PET-MAD-S 1.6 (machine-learned potential) gives LuSc2F9 (R-3) (remark: doubtful: the cell and its end members may not have kept one structure) a mixing energy relative to LuF3 and ScF3 in the P-3m1 structure of -1.774 meV/atom.